Computed values

Task: estimate the r2SCAN result for a 2D form of Si<sub>3</sub>C<sub>5</sub>.
Answer: calculated minimum direct band gap 1.377 eV

Task: estimate the PBE+U result for NbZr<sub>2</sub>O<sub>6</sub> (P-3m1) (remark: doubtful: the average over energy may be far from the value at the Fermi level itself, and can even change the other way).
Answer: density of states N(E) averaged over approximately E<sub>F</sub> ± 0.2 eV 0.666 states/eV per atom

Q: What does PBE give for LaIn3 (Pm-3m)?
A: The density of states N(E) averaged over approximately E<sub>F</sub> ± 0.2 eV is 0.526 states/eV per atom, the average Fermi velocity is 5.915 10⁵ m/s, the arithmetic mean of the Voigt and Reuss shear moduli is 27.91 GPa, the VRH-averaged elastic modulus E is 70.58 GPa, the stiffness matrix element C11 is 83.27 GPa and the stiffness matrix element C12 is 33.33 GPa.

Task: estimate the PBE+D3(BJ) result for SbB2As3 (P-6m2) (+2% biaxial strain in the (0001) plane).
Answer: density of states N(E) averaged over approximately E<sub>F</sub> ± 0.4 eV 0.147 states/eV per atom, strain energy 14.05 meV/atom and average in-plane stress (σ<sub>xx</sub> + σ<sub>yy</sub>)/2 (tensile > 0) 5.278 GPa